Calculations on the gas-phase dissociative ionization e⁻ + 1,3,5-C6H3F3 → C6H2F3 (SMILES Fc1[c]c(F)cc(F)c1) + H⁺ + 2 e⁻ (parent molecule: 1,3,5-trifluorobenzene) with r²SCAN-D4//ωB97X-D3(BJ) yield a reaction threshold energy from thermochemistry at 0 K of 18.46 eV. Calculations on an isolated neutral Ba–Bi atom pair (lowest electronic state found, relative to the separated-atom limit) with scalar-relativistic Hartree-Fock (remark: not checked against measurements; lacks spin-orbit coupling, which matters here) yield a V(r = 1.2 Å) of 187.2 eV, a V(r = 1.3 Å) of 130.5 eV, a V(r = 1.4 Å) of 92.38 eV, a V(r = 1.5 Å) of 65.97 eV, a V(r = 1.6 Å) of 47.32 eV and a V(r = 1.8 Å) of 24.51 eV.